Simulation summary

amorphous HfO2 with 6.7 OH per nm², (cyclopentadienyl)trimethoxohafnium adsorbed on a full inhibitor layer of (dimethylamino)trimethylsilane (bound by SiMe3(NMe2) + H* → SiC3H9* + C2H7N; 2.5 per nm²), 1.19 nm² cell | rev-vdW-DF2//r²SCAN+rVV10 (remark: not checked against measurements; one patch of a glass that a learned potential made) | molecular adsorption energy (negative if bound) -0.73 eV
bare TiN(100) surface, reaction Ru(tmm)(CO)3 → Ru(tmm)(CO)2* + CO* (Ru(tmm)(CO)3 = tricarbonyl(trimethylenemethane)ruthenium) at a full inhibitor layer of octylphosphonic acid (bound by OctPO3H2 → PC8H18O3* + ½ H2; 5.0 per nm²), supercell area of 1.78 nm² | rev-vdW-DF2//r²SCAN+rVV10 (remark: not checked against measurements; from a constrained structure, not a true saddle) | transition-state energy (relative to the separated reactants) 5.40 eV | activation barrier (from the adsorbed state) 5.70 eV | shift of the transition-state energy by the inhibitor (inhibited less uninhibited surface, each at its best site) 5.69 eV
a-SiO₂ (4.1 OH/nm²), reaction O-H* + HfCp(NMe2)3 → O-Hf(C5H5)(NMe2)2* + HNMe2 (HfCp(NMe2)3 = (cyclopentadienyl)tris(dimethylamido)hafnium) at a full inhibitor layer of (dimethylamino)dimethyl(octyl)silane (bound by SiMe2(nOct)(NMe2) + H* → SiC10H23* + C2H7N; 2.8 per nm²), less one molecule per cell,, supercell area of 1.45 nm² | rev-vdW-DF2//r²SCAN+rVV10 (remark: not checked against measurements; one patch of a glass that a learned potential made; the reference layer relaxed to a lower form; the slab has a lower form) | reaction energy (from the separated reactants to the adsorbed products) -0.28 eV